DFT results

CsMg4Sb2P (P4/mmm), wavelength: 355, thickness: 2000, diameter: 80, bias: 5, gap: HSE06, bands: semilocal, electron mobility: 200 | AMSET (on r2SCAN's bands) (remark: with an input set by hand) | mobility μ_p of holes in the photodiode material: 21.9 cm² V⁻¹ s⁻¹
CdIn2GeN4 (I-42m), wavelength: 850, thickness: 1200, diameter: 5, bias: 3.4, gap: HSE06, bands: hse06, hole mobility: 7 | a device simulation on DFT inputs (remark: with an input set by hand) | mobility μ_p of holes in the photodiode material: 7.0 cm² V⁻¹ s⁻¹
HgCd2Te2Se (I-4m2), wavelength: 850, thickness: 600, diameter: 5, bias: 1.2, gap: HSE06, bands: hse06, hole mobility: 27 | a device simulation on DFT inputs (remark: with an input set by hand) | mobility μ_p of holes in the photodiode material: 27.0 cm² V⁻¹ s⁻¹
MgAl6O10 (Cm), wavelength: 193, thickness: 2000, diameter: 80, bias: 5, gap: HSE06, bands: semilocal, hole mobility: 3.9 | a device simulation on DFT inputs (remark: with an input set by hand) | mobility μ_p of holes in the photodiode material: 3.9 cm² V⁻¹ s⁻¹
ZrSi2O6 (C2/c), wavelength: 248, thickness: 2000, diameter: 50, bias: 3, gap: HSE06, bands: semilocal, hole mobility: 70 | a device simulation on DFT inputs (remark: with an input set by hand) | mobility μ_p of holes in the photodiode material: 70.0 cm² V⁻¹ s⁻¹
BaTe3 (barium tritelluride) (P-42_1m), wavelength: 980, thickness: 1500, diameter: 20, bias: 2, gap: HSE06, bands: hse06, hole mobility: 40 | a device simulation on DFT inputs (remark: with an input set by hand) | mobility μ_p of holes in the photodiode material: 40.0 cm² V⁻¹ s⁻¹
α-aluminum(III) oxide (R-3c) | AMSET (on r2SCAN's bands) | mobility μ_p of holes in the photodiode material: 18.7 cm² V⁻¹ s⁻¹